DFT results

Q: What does r2SCAN+rVV10 give for CsEr6CI12 (space group R-3)?
A: The u_rms of I along c at 298 K is 0.129 Å and the I RMS displacement ⊥ c at 298 K is 0.130 Å.

Q: What does r2SCAN + spin-orbit coupling give for As2BK3 (space group C2/c)?
A: The ratio of electrical conductivity to relaxation time along the highest-conductivity axis at 900 K without doping is 0.00022 ×10¹⁸ per Ω m s, the electrical conductivity divided by relaxation time (undoped, second-best conducting axis, 900 K) is 0.00010 ×10¹⁸ per Ω m s and the σ3/τ (undoped, 900 K) is 5.3e-05 ×10¹⁸ per Ω m s.